First-principles data

When Hf(NH₃)Br₂* → Hf(NH₃)Br* + Br* on Hf/N-terminated HfN(100) is calculated with harmonic transition-state theory on RPBE//rev-vdW-DF2, the log10 of the forward rate coefficient in s⁻¹ at 200 °C is 5.8, the log10 of the forward rate coefficient in s⁻¹ at 300 °C is 7.0 and the log10 of the forward rate coefficient in s⁻¹ at 400 °C is 7.8.

When the reaction CH3NH2* → CH3NH* + H* on Al/Cu-terminated θ-CuAl2(101) is calculated with harmonic transition-state theory on optB88-vdW//rev-vdW-DF2 (remark: the same calculation in rev-vdW-DF2 missed its lab check on barriers), the log10 of the forward rate coefficient in s⁻¹ at 200 °C is 4.5, the log10 of the forward rate coefficient in s⁻¹ at 300 °C is 6.0, the log10 of the forward rate coefficient in s⁻¹ at 400 °C is 7.0, the log10 of the reverse rate constant in s⁻¹ at 300 °C, per site at unit coverages is 2.6 and the log10 of the reaction probability per gas-surface collision at 300 °C is -1.7.

When the reaction MoH2Cp2* + H* → MoHCp2* + H2* on Mo(111) is calculated with harmonic transition-state theory on optB88-vdW//rev-vdW-DF2 (remark: the same calculation in rev-vdW-DF2 missed its lab check on barriers; an adsorbate's ring lies on the surface, and has nearly left its metal; the barrier may be far too high, as the path may not begin at the reactant's lowest pose), the log10(k_f/s⁻¹) at 200 °C, per site at unit coverages is -16.4, the log10(k_f/s⁻¹) at 300 °C, per site at unit coverages is -11.2 and the log10(k_f/s⁻¹) at 400 °C, per site at unit coverages is -7.6.

We ran harmonic transition-state theory on r²SCAN+rVV10//rev-vdW-DF2 on CH₃CH₂OH* → CH₃CHOH* + H* on Pt(111) (remark: the same calculation in rev-vdW-DF2 missed its lab check on barriers) and found that its log10 of the forward rate coefficient in s⁻¹ at 200 °C is 8.3, its log10 of the forward rate coefficient in s⁻¹ at 300 °C is 9.2, its log10 of the forward rate coefficient in s⁻¹ at 400 °C is 9.8, its log10 of the reverse rate constant in s⁻¹ at 300 °C, per site at unit coverages is 4.6 and its log10 of the reaction probability per gas-surface collision at 300 °C is -0.2.